Compound & Symmetry & System & Method & Result \\
\hline
tetragonal PbGe4Si3 & I-42m & temperature: 300 & r2SCAN+rVV10 & phonon thermal conductivity along the c axis at 300 K from r2SCAN Boltzmann transport calculations 17.74 W m-1 K-1 \\
monoclinic Cs2Sr2SbAsO6 & P21 & temperature: 300 & r2SCAN & phonon thermal conductivity along the c axis at 300 K from r2SCAN Boltzmann transport calculations 0.54 W m-1 K-1 \\
trigonal HgTe4 & P3121 & temperature: 300 & r2SCAN+rVV10 & phonon thermal conductivity along the c axis at 300 K from r2SCAN Boltzmann transport calculations 0.62 W m-1 K-1 \\
Al7Sn2GeSiSb7 & P3m1 & temperature: 300 & r2SCAN+rVV10 & phonon thermal conductivity along the c axis at 300 K from r2SCAN Boltzmann transport calculations 27.27 W m-1 K-1 \\
orthorhombic ordered Ga0.2Al0.8As & Cmc21 & temperature: 300 & r2SCAN & phonon thermal conductivity along the c axis at 300 K from r2SCAN Boltzmann transport calculations 41.81 W m-1 K-1 \\
double perovskite Ba2MgWO6 & Fm-3m & temperature: 300 & r2SCAN & phonon thermal conductivity along the c axis at 300 K from r2SCAN Boltzmann transport calculations 7.36 W m-1 K-1 \\
tetragonal AgCuMgGeTe4 & I-4 & temperature: 300 & r2SCAN+rVV10 & phonon thermal conductivity along the c axis at 300 K from r2SCAN Boltzmann transport calculations 2.29 W m-1 K-1 \\
sulvanite-type Cu3TaTe4 & - & temperature: 300 & r2SCAN & phonon thermal conductivity along the c axis at 300 K from r2SCAN Boltzmann transport calculations 4.42 W m-1 K-1 \\
trirutile-type Bi2MgO6 & - & temperature: 300, grain: 50 & r2SCAN & phonon thermal conductivity along the c axis at 300 K from r2SCAN Boltzmann transport calculations 13.46 W m-1 K-1; κL/κL,bulk for a grain size of 50 nm (r2SCAN, 300 K) 43 % \\
rhombohedral Ra3La(BO3)3 & R-3 & temperature: 300 & r2SCAN & phonon thermal conductivity along the c axis at 300 K from r2SCAN Boltzmann transport calculations 1.02 W m-1 K-1 \\
rhombohedral ordered In0.5Al0.5Sb & R3m & temperature: 300 & r2SCAN+rVV10 & phonon thermal conductivity along the c axis at 300 K from r2SCAN Boltzmann transport calculations 13.18 W m-1 K-1 \\
rhombohedral ZrNb3O6 & R-3 & temperature: 300, grain: 50 & r2SCAN & phonon thermal conductivity along the c axis at 300 K from r2SCAN Boltzmann transport calculations 13.82 W m-1 K-1; κL/κL,bulk for a grain size of 50 nm (r2SCAN, 300 K) 34 % \\